| Crystal | Space group | Case | Functional | Remark | Highest zone-center phonon frequency [cm-1] |
|---|---|---|---|---|---|
| BaCF | C2/m | +2.4% biaxial strain in the (001) plane, other dimensions held | DFT (PBEsol) | without LO-TO splitting | 1855 |
| InGa2AlSb4 | I-4 | - | PET-OMat-S+D3(BJ) (machine-learned potential) | without LO-TO splitting | 301 |
| Rb3TeH | Pm-3m | - | DFT (LDA) | without LO-TO splitting | 697 |
| LaNi₂Si | No. 166 | - | MACE-MPA-0 (machine-learned potential) | without LO-TO splitting | 348 |